Crystal, Symmetry, Case, Theory, Remark, Ordinary weak-field Hall coefficient at 295 K (negative if electron-like) [×10⁻¹⁰ m³/C]
HfRh3, Pm-3m, r2SCAN structure, HSE06 + Boltzmann transport with a constant relaxation time, the same calculation in r2SCAN missed its lab check on Hall coefficients for a constant mean free path, 2.14